Computed values

| Formula | Space group | Case | Functional | Result |
|---|---|---|---|---|
| LiAlSi | Cmmm, #65 | - | DFT-r2SCAN | theoretical density 1.55 g/cm^3; energy relative to competing phases 429 meV atom⁻¹; crystal binding energy relative to isolated atoms 3.10 eV per atom; density of states at the Fermi level 0.20 per eV per atom |
| Bi3MgZn2O8 | P-1, #2 | - | DFT-r2SCAN | difference in reflectivity between polarization directions at a wavelength of 633 nm 6 points; red-green coordinate a* minus yellow-blue coordinate b* -6.0 |
| Be5SeS4 | I-4m2, #119 | - | DD-RSH-CAM with spin-orbit coupling | calculated E_g^dir − E_g (DD-RSH-CAM) 0.15 eV |
| (1 1 1) Sn2GeTa4O13 surface | P1, #1 | - | DFT-PBEsol | specific surface energy 0.72 J m-2 |
| KVCl6 | C2/c, #15 | - | DFT-r2SCAN | ε_∞ 5.88 |
| Ba3RuOH6 | P4/mbm | - | DFT-r2SCAN | formation enthalpy -0.65 eV per atom |
| (10-12) Ta8MoGa2Sn surface | P-3m1, #164 | - | DFT-r2SCAN | electron work function 3.64 eV |
| Al2BiAs | I-42d, #122 | - | AMSET without the carriers' screening of phonons (r2SCAN's bands fitted to HSE06's, with spin-orbit coupling) | μ_p from AMSET at 600 K and 10¹⁹ holes/cm³ 63 cm2/V·s |
| HgGa4P4Se | R3m | - | DFT-r2SCAN | c-axis phonon thermal conductivity κ_ph at room temperature (Boltzmann transport equation, r²SCAN meta-GGA) 1.32 W m⁻¹ K⁻¹ |
| HfTa4WAs6 | P3m1, #156 | - | DFT-r2SCAN | formation enthalpy -0.59 eV per atom |
| CuZnAuSiTe4 | I-4, #82 | temperature: 600, bands: hse06, carriers: holes, doping: 19 | AMSET without the carriers' screening of phonons (r2SCAN's bands fitted to HSE06's, with spin-orbit coupling) | p-type carrier mobility at 600 K computed with AMSET 92 cm2/V·s; AMSET-calculated p-type mobility at 600 K along the axis with the second-highest mobility 86 cm2/V·s; fraction of hole scattering due to polar phonons in the pure crystal at 600 K 91 %; polar optical phonon scattering rate of holes in the pure crystal at 600 K 39.3 per ps; μ_p from AMSET at 600 K and 10¹⁹ holes/cm³ 68 cm2/V·s; electrical conductivity σ computed with AMSET for 10¹⁹ cm⁻³ hole doping at 600 K 108 S/cm |
| Cd2Sn2Sb3P | C2, #5 | - | DFT-HSE06 | calculated minimum direct band gap 0.35 eV |